Task: estimate the HSE06 on r²SCAN geometries result for an In atom (bonded to 6 O; to 5 O without the defect; 2.58 Å from the defect) at interstitial H (charge +1; as a hydroxyl; nearest metals Zn at 2.5 Å, Zn at 2.5 Å, In at 2.6 Å, Zn at 2.7 Å and Ga at 3.1 Å) in amorphous InGaZnO4 (remark: such values missed their lab check, which had only other elements; a learned potential made the glass; includes a lasting rearrangement of the glass).
Answer: ¹¹⁵In quadrupole coupling C_Q (eQV_zz/h) -143 MHz